Simulation summary

1. cubic AlCo4O8Si [F-43m]: MACE-MPA-0 (machine-learned potential) bulk modulus 173 GPa
2. spinel ZnIn2O4 [Fd-3m]: PBEsol bulk modulus 149 GPa
3. trigonal Ga5InP6 [P3m1]: PBE bulk modulus 72 GPa
4. rhombohedral SSb2Te2 [R3m]: PBE+D3(BJ) bulk modulus 42 GPa
5. rhombohedral GeMg2O6Si [R3]: rigid-ion Morse (force field) bulk modulus 194 GPa
6. monoclinic CoGe2NiPd2Si2 [Pm]: SevenNet-0 (machine-learned potential) bulk modulus 134 GPa
7. HfSn2SiO8 [Pmmm]: MACE-MPA-0 (machine-learned potential) bulk modulus 201 GPa
8. orthorhombic InN3ScY [Imm2]: SevenNet-l3i5 (machine-learned potential) bulk modulus 164 GPa
9. monoclinic CdIn2 [C2/m]: PBEsol bulk modulus 43 GPa
10. trigonal Ag2Li [P-3m1]: PET-OMAD-S (machine-learned potential) bulk modulus 68 GPa
11. triclinic As3BiNi4P4 [P1]: PET-OMat-S (machine-learned potential) bulk modulus 114 GPa
12. HfNbO4 [Pc]: PET-MAD-S 1.6 (machine-learned potential) bulk modulus 223 GPa